Calculated properties

InZnSr2N (P21/m, #11) was studied in r2SCAN+rVV10 (remark: metallic, and in good metals electrons carry most of the heat), where its ratio of bulk modulus to shear modulus equals 2.27, its longitudinal sound velocity equals 3.68 km s⁻¹, its shear-wave speed cs equals 1.94 km s⁻¹, its average sound velocity equals 2.17 km s⁻¹, its θD equals 220 K and its minimal lattice thermal conductivity (k_min) equals 0.49 W/mK.